Simulation summary

Y3Cu2Al(110) [P4/mmm], 7.3 Å film by r2SCAN+D3(BJ)-ATM => work function 3.44 eV
Ru5Rh(11-20) [P-6m2], 5.4 Å film by HSE06 => density of states within about 0.2 eV of the Fermi level 0.943 states/eV per atom
MgCdHg2Te4 [R3m], (11-20) surface, 11.5 Å film by PBEsol => ionization potential 5.13 eV
InGaF6(11-20) [R-3], 12.9 Å film by r2SCAN => mean distance to the nearest neighbour 1.889 Å, distance between the film's outermost nuclei 12.88 Å, shortest distance between two atoms 1.734 Å